Within r2SCAN on r2SCAN+rVV10 geometries, a freestanding (001)-oriented tetragonal HfO2 (P42/nmc) thin film with a thickness of 6 cation layers (top and bottom surfaces each with 1 HCl added per 25 Å², Miller indices of the 3.6 × 3.6 × 5.2 Å cell) (remark: not checked against measurements; the film left that phase as it relaxed, and what it became depends on the search) is found to have a surface excess energy per unit area relative to the parent crystal and gaseous HCl at 0 K, averaged over both sides of 0.170 J/m2.
Within r2SCAN+rVV10, a freestanding (0001)-oriented film of wurtzite ZnO (P63mc, 6 cation layers thick) (NH2⁻/H⁺ adsorbed on the positive/negative polar surface, 1 of each per 2×2 supercell of area 36 Å²) (remark: not checked against measurements; unsure, as the film's gap is nearly or fully closed in r2SCAN+rVV10; includes the effect of the field from its faces' net charge) is found to have a surface excess energy per unit area relative to the parent crystal and gaseous NH3 at 0 K, averaged over both sides of 1.233 J/m2 and an energy above the bulk hexagonal wurtzite phase (P63mc) plus free NH3 at 0 K of 231.9 meV per cation.